DFT results

Within PBE, TiZr2SiO8 [I-4m2, tetragonal] is found to have a conduction-band effective mass of 1.61 m_e.
Within HSE06, NaSbSeTe [R3m, rhombohedral] is found to have a theoretical largest spacing between adjacent energy levels near the Fermi level of 1.347 eV and a theoretical energy gap between occupied and unoccupied states of 1.347 eV.
1T-hafnium diselenide [P-3m1, trigonal] was studied in rSCAN (remark: doubtful: it includes the strain energy of another functional's geometry), where its formation energy per atom equals -1.5 eV per atom.
Within PBEsol, the (11-20) surface of HfWN2 [P-6m2] (5.8 Å film) is found to have an average DOS within approximately ±0.2 eV of the Fermi level of 0.600 states/eV per atom.
Within PBE, a (110)-oriented B2 potassium chloride surface [Pm-3m, cubic] (10.9 Å thick layer) is found to have an ionization potential of 5.6 eV. Experimentally, KCl (Fm-3m) has an ionisation energy of 8.72 eV (photoelectric threshold).
Within r2SCAN, YScAl2N4 [P1] (remark: doubtful) is found to have a conduction-band effective mass of 0.40 m_e.
Within PBE, a (001)-oriented MnP-type platinum silicide surface (9.0 Å thick layer) is found to have a surface energy of 1.4 J m-2.
Y2Sc3In3N8 [Cmm2] was studied in LDA (remark: doubtful: it includes the strain energy of another functional's geometry), where its formation energy per atom equals -1.4 eV per atom.